Calculated properties

Pd11PtAl4 [Amm2]
functional: DFT (PBEsol)
calculated band-gap energy: 0.00 eV